DFT results

H_O in a-GaZnO (Ga:Zn = 5:1), mean over sites, E_F = E_CBM, vs. ½O2 and ½H2 by HSE (remark: a learned potential made the glass; not checked against measurements) → defect formation energy, q = +1 4.13 eV, defect formation energy, q = -1 4.31 eV
pre-reaction complex of the gas-phase oxidative addition Ni(CO)3 + CH3OH → NiH(CH3O)(CO)3, spin multiplicity 1 by ωB97X-D3(BJ) → molar entropy at 298 K and 1 bar referenced to the isolated reactants -132.1 J/(mol K), Hirshfeld charge of the first reactant fragment -0.17 e
the reaction CH2CHCH2* + O* → CH2CCH2* + OH* on Ir(111) by RPBE//rev-vdW-DF2 (remark: not checked against measurements) → ΔE_r (each adsorbed species calculated separately) 0.22 eV
dissociation of adsorbed CNH2 into CNH* and H* on Si-terminated t-WSi2(112) (tetragonal) by harmonic transition-state theory on r2SCAN+rVV10//rev-vdW-DF2 (remark: the same calculation in rev-vdW-DF2 missed its lab check on barriers; the surface itself rearranges) → log10(k_f/s⁻¹) at 200 °C 2.7, log10(k_f/s⁻¹) at 300 °C 4.5, log10(k_f/s⁻¹) at 400 °C 5.8, log10(k_rev/s⁻¹) at 300 °C, per site at unit coverages 1.2
cubic Mo (Im-3m), Cl interstitial migration, P_Cl2 = 1 bar, hypothetical dilute solution with compound formation suppressed by RPBE + harmonic transition-state theory on rescaled r2SCAN geometries and vibrations (remark: not checked against measurements) → log10 permeability in atoms/(m·s) at 100 °C -69.7, log10 permeability in atoms/(m·s) at 400 °C -30.9, log10 permeability in atoms/(m·s) at 800 °C -12.9
Y in place of Hf paired with a vacancy of O at the 180° domain wall on (100) in polar orthorhombic (Pca21) Hf0.5Zr0.5O2, with the tetragonal pattern reversed and the polar layers in register, cations ordered in planes that alternate along c, charge +1, defect at (0, 0, 0) and (0.25, -0.25, -0.25) of the non-polar parent's cell, 3-fold O site, one defect per 51 Å² of wall, wall moving with oxygen crossing the cation plane by LDA on r2SCAN+rVV10 geometries (remark: not checked against measurements) → domain-wall motion barrier without the defect, for the same wall area 0.138 eV
the gas-phase dissociative ionization e⁻ + GeF(dmamp) → GeF + dmamp⁺ (rearranged) + 2 e⁻, dmamp: 1-dimethylamino-2-methyl-2-propoxo by ωB97M-V//ωB97X-D3(BJ) (remark: not checked against measurements) → thermodynamic threshold (T = 0 K) 9.38 eV
hydroxylated m-ZrO2(-111), bridging OH coverage 4.5 nm⁻², tetrakis(dimethylamido)hafnium adsorbed on a full inhibitor layer of acetylacetone (enol) (bound by Hacac + OH* → C5H7O2* + H2O; 3.0 per nm²), slab cell with a surface area of 1.33 nm² by r2SCAN+rVV10 (remark: not checked against measurements) → molecular E_ads, negative for exothermic adsorption -0.61 eV
helium–cadmium neutral-atom pair in isolation, b = 0 trajectory on the lowest electronic state found, as a function of relative translational energy by scalar-relativistic LDA (remark: not checked against measurements) → minimum internuclear distance at a collision energy of 1000 eV 0.2782 Å, minimum internuclear distance at a collision energy of 3000 eV 0.157 Å
amorphous 1:1:4 indium-gallium-zinc oxide, O atom (bonded to 4 Zn; 2.93 Å from the defect) at an O vacancy holding one H (charge -1; as H on metal; the missing O was bonded to 1 In and 2 Zn; nearest metals Zn at 1.9 Å, Zn at 1.9 Å, In at 2.5 Å, Zn at 3.0 Å and Ga at 3.1 Å) by HSE06 on r2SCAN geometries (remark: such values missed their lab check; a learned potential made the glass; metals trap two of the electrons, and in HSE06 such forms are almost never as stable as charge +1; includes a lasting rearrangement of the glass) → electric quadrupole coupling constant C_Q of the O-17 nucleus -1.82 MHz
(100)-oriented Si0.5Ge0.5 with a 2×1 surface whose dimer atoms each carry one Cl, etch step (*Ge)2(*GeCl)SiCl → the surface without it + SiCl2(g) (SiCl2 leaving, with its neighbour's Cl), at the Si that starts bonded to Cl at 2.04, Ge at 2.38, Ge at 2.39 and Ge at 2.46 Å, whose 2.39 Å bond breaks, whose 2.38 Å bond breaks, whose 2.46 Å bond breaks, 1.22 nm² cell by rev-vdW-DF2//r2SCAN+rVV10 (remark: not checked against measurements; for the first to leave a perfect terrace; one random arrangement of the alloy) → reaction energy (to the adsorbed products, before desorption) 2.63 eV
Ruddlesden-Popper Sr2TiO4 with 2 La for Sr and 2 Sc for Ti in 4 formula units, lowest arrangement found, stress-free, space group Pc by HSE06 on r2SCAN+rVV10 geometries (remark: not checked against measurements) → computed VBM–CBM gap 4.64 eV
HNMe2 adsorbed on amorphous HfO2 with 6.7 F per nm², intact molecule, surface coverage 0.84 nm^-2 by r2SCAN+rVV10 (remark: one small patch, and a learned potential made the glass; the surface is metastable, as it has a lower form; a bond of the surface opens) → shortest bond length between an N atom of the adsorbate and an Hf atom of the surface 2.36 Å, minimum H-bond length, adsorbate N-H···F (H···acceptor distance) 2.08 Å, largest change in d(C–N) from the free to the adsorbed molecule 0.028 Å, largest change in d(C–H) from the free to the adsorbed molecule -0.010 Å
the gas-phase reaction Sc(SMe)3 → Sc(SMe)2 + SMe by CCSD(T)//PBE0-D3(BJ) (remark: not checked against measurements) → bond dissociation energy at 298 K (as an enthalpy) 372.1 kJ mol⁻¹
second transition state in the aqueous cleavage of the Si-Si bond of SiH2F-SiH3 (a cluster model of silicon) by F⁻, 3 further explicit waters, etchant at 1 mol/L, associative path; at this point: Si-Si breaks by ωB97M-V/SMD//B3LYP-D4 → Si–Si(leaving group) Wiberg bond index 0.14, IAO charge on the central Si atom 1.44 e, net atomic charge of the leaving Si from IAO population analysis -0.28 e
hydroxylated bixbyite In2O3(111), OH_br density = 3.4 nm⁻² (br = bridging), reaction O-H* + ZnMe2 → O-ZnMe* + CH4 (first ligand exchange), lateral cell area of 1.78 nm² by transition-state theory on r2SCAN+rVV10 (remark: this method missed its lab check on barriers) → log10 r (r in s⁻¹ per free site), from the gas phase at 1 Torr and 400 °C 4.4, log10 of the rate constant in s⁻¹ from an intermediate at 100 °C 3.4, log10 of the rate constant in s⁻¹ from an intermediate at 200 °C 5.5, log10 of the rate constant in s⁻¹ from an intermediate at 300 °C 6.9, log10 of the rate constant in s⁻¹ from an intermediate at 400 °C 7.9
electron-impact dissociative attachment of ReOF4 gas forming ReF4 and O⁻ by PBE0-D3(BJ)//ωB97X-D3(BJ) (remark: not checked against measurements) → thermodynamic threshold (T = 0 K) 4.75 eV
HfI4 on 4H-SiC(0001) terminated by one OH group per surface Si atom, intact molecule, surface coverage 1.02 nm^-2 by r2SCAN+rVV10 (remark: not checked against measurements; an idealized termination) → ΔE_ads (negative means binding) -0.77 eV
SiCl4* → SiCl3* + Cl* step on the Si-terminated IrSi(011) slab (axes b < a < c) by optB88-vdW//rev-vdW-DF2 (remark: not checked against measurements) → ΔE_r (each adsorbed species calculated separately) -1.57 eV
gaseous AlOI⁻, doublet, anion of: iodooxoaluminium by ωB97X-D3(BJ) → E_ZPE 0.088 eV
gas-phase reaction TiF4(AsH3) → TiF4 + AsH3 by PBE0-D3(BJ) → d(Ti-As) to the leaving ligand in the reactant 3.098 Å, total Wiberg-Mayer bond index to the leaving ligand 0.19, relaxed force constant of the bond that breaks 10 N/m, net Bader charge on the leaving group in the reactant 0.08 e, bond snapping energy (electronic, unrelaxed fragments) 33 kJ mol⁻¹
CF3CH2OH bound to hydroxylated α-Al2O3(0001), areal density of bridging OH 15.3/nm², intact molecule, surface coverage 0.73 nm^-2 by r2SCAN+rVV10 → surface deformation energy 0.08 eV, deformation energy of the adsorbate 0.06 eV, E_int between the deformed adsorbate and surface -1.04 eV, nonlocal correlation contribution to the adsorption energy (dispersion) -0.24 eV
amorphous indium-zinc oxide (1:2 In:Zn), O atom (of a hydroxyl; neighbours In at 2.09 Å (which has 5 O), In at 2.17 Å (6 O); H at 0.980 Å; 0.98 Å from the defect) at interstitial H (charge +1; as a hydroxyl; nearest metals Zn at 2.3 Å, In at 2.6 Å, In at 2.8 Å, In at 2.9 Å and Zn at 3.2 Å) by r²SCAN (remark: not checked against measurements; a learned potential made the glass; without the cell's charged background, about 0.2 eV higher per unit of positive charge; with the core hole its sign may differ) → initial-state O 1s core-level binding energy shift relative to the O average in the defect-free film 0.51 eV, change in the atom's initial-state O 1s binding energy on introducing the defect 1.14 eV
the gas-phase dissociative electron attachment e⁻ + GaMe2(CH2SiMe3) → GaMe(CH2SiMe3)⁻ + CH3 by ωB97M-V//ωB97X-D3(BJ) (remark: not checked against measurements) → thermodynamic threshold (T = 0 K) 2.06 eV